DFT results

Within DFT-PBEsol, ScRuB (P-62m) is found to have a density of states within about 0.2 eV of the Fermi energy of 0.766 states/eV per atom.
Within DFT (LDA), TiPtS2Se2 (P-3m1) (cell parameters taken from SnPtS2Se2) (remark: doubtful) is found to have a density of states within about 0.2 eV of the Fermi energy of 0.240 states/eV per atom.
Sc3PbC (Pm-3m) was studied in RPBE, where its density of states within about 0.2 eV of the Fermi energy equals 0.544 states/eV per atom, its G_VRH equals 72.54 GPa, its Hill-averaged Young's modulus equals 171.2 GPa, its C11 equals 189.8 GPa, its C12 equals 38.81 GPa and its C44 equals 70.64 GPa.
Within DFT-PBE, InGa3N3As (P3m1) (remark: doubtful: the k-mesh, or the interpolation on it, may be too coarse) is found to have a density of states within about 0.2 eV of the Fermi energy of 0.117 states/eV per atom.